Compound & Symmetry & Method & Remark & ΔH_mix relative to YPo (Fm-3m) and YTe (Fm-3m) [meV/atom] \\
\hline
Y4Po3Te & Pm-3m & PBEsol & doubtful: the cell and its end members may not have kept one structure & 7.793 \\